Simulation summary

| compound | space group | system | functional | remark | result |
|---|---|---|---|---|---|
| amorphous-phase W₂N | - | melt-quenched | LDA on PBEsol geometries | a learned potential made the glass | g(EF) 0.50 states/(eV atom); energy above the I41/amd crystal 0.211 eV/atom |
| NiSi2 | Fm-3m | randomly placed interstitial N atoms, 12.1 per 100 lattice sites | r2SCAN on PBEsol geometries | not fully relaxed | Fermi-level DOS per atom 0.21 states/(eV atom) |
| Al₂Cu | I4/mcm, No. 140 | unsupported Ø 1.35 nm nanowire with [001] axial orientation, made, 48 atoms per repeat, as Al32Cu16 | RPBE on rescaled r2SCAN geometries | partly reconstructed from the ideal cut | Fermi-level DOS per atom 0.360 states/(eV atom) |
| TiN | Fm3̄m, No. 225 | self-supporting film (orientation (100), thickness 2.33 nm), 11 atomic layers | PBEsol on rescaled r2SCAN geometries | - | Fermi-level DOS per atom 0.380 states/(eV atom) |
| Ta₂N | P3̄m1, No. 164 | random substitution of nitrogen by boron, 3.0 per 100 lattice sites, or 9% of the N sites | DFT-PBEsol | - | Fermi-level DOS per atom 0.37 states/(eV atom) |
| NiSi | Pnma | free-standing 1.17 nm thick (010) film, 7 atomic layers, with 3.5 O atoms/nm² adsorbed in an ordered layer on the top face | DFT-r2SCAN | - | DOS at EF per conductor atom 0.334 states/(eV atom) |
| W | Im3̄m, No. 229 | unsupported Ø 0.43 nm nanowire with [110] axial orientation, made, 4 atoms per repeat | PBEsol on rescaled r2SCAN geometries | - | Fermi-level DOS per atom 0.839 states/(eV atom) |
| Ir | Fm3̄m, No. 225 | unsupported Ø 0.57 nm nanowire with [111] axial orientation, made, 12 atoms per repeat | PBEsol on rescaled r2SCAN geometries | functionals differ widely on its moments | Fermi-level DOS per atom 1.36 states/(eV atom) |
| Al | Fm3̄m, No. 225 | unsupported Ø 0.46 nm nanowire with [110] axial orientation, made, 3 atoms per repeat | PBEsol on rescaled r2SCAN geometries | - | Fermi-level DOS per atom 0.939 states/(eV atom) |
| Co | P6₃/mmc, No. 194 | hydrogen atoms inserted at random interstitial positions, 12.0 per 100 lattice sites, begun with parallel moments | DFT-PBEsol | - | Fermi-level DOS per atom 0.75 states/(eV atom) |
| amorphous-phase MoSi₂ | - | melt-quenched | LDA on PBEsol geometries | a learned potential made the glass | g(EF) 0.39 states/(eV atom); energy above the I4/mmm crystal 0.439 eV/atom |
| IrSi | Pnma, No. 62 | randomly located silicon vacancy defects (V_Si), 12.0 per 100 lattice sites, or 24% of the Si sites | DFT-PBEsol | a cell changed shape, which a film might not allow | Fermi-level DOS per atom 0.40 states/(eV atom) |